| compound | symmetry | method | remark | mixing enthalpy with respect to P4/mmm PbSnTe$_{2}$ and P4/mmm PbSnSe$_{2}$ [meV/atom] |
|---|---|---|---|---|
| Pb$_{2}$Sn$_{2}$TeSe$_{3}$ | I4/mmm, No. 139 | PBEsol | doubtful: the cell and its end members may not have kept one structure | 28.57 |
| PbSnTeSe | P4/mmm, No. 123 | SCAN | doubtful: it includes the strain energy of another functional's geometry | 46.89 |